Calculated properties

Compound	Symmetry	System	Theory	Remark	Result
α-aluminum(III) oxide	-	Y atom occupying an Al lattice site adjacent to interstitial O	HSE06	Y_Al–O_i(-2) is lower with its parts further apart	binding energy (positive if they attract) (Fermi level at the conduction band's bottom) 0.87 eV
cadmium(II) telluride	-	Cl atom occupying a Te lattice site adjacent to a Ga atom occupying a Cd lattice site	r2SCAN	-	binding energy (positive if they attract) (Cl_Te(+1) + Ga_Cd(+1) → Cl_Te–Ga_Cd(+2)) -0.46 eV
anatase titanium(IV) oxide	I41/amd	Al atom occupying a Ti lattice site adjacent to a Mg atom occupying a Ti lattice site	HSE06	-	binding energy (positive if they attract) (Al_Ti(-1) + Mg_Ti(-2) → Al_Ti–Mg_Ti(-3)) -0.14 eV
indium gallium zinc oxide	P2/m	Si atom occupying a Ga lattice site adjacent to a vacancy on the Ga sublattice, ordered alloy phase	HSE06	the host may rearrange around Si_Ga–v_Ga(+1); Si_Ga–v_Ga can rearrange into a lower defect; the host may rearrange around v_Ga(0); v_Ga can rearrange into a lower defect	binding energy (positive if they attract) (Si_Ga(+1) + v_Ga(0) → Si_Ga–v_Ga(+1)) 0.74 eV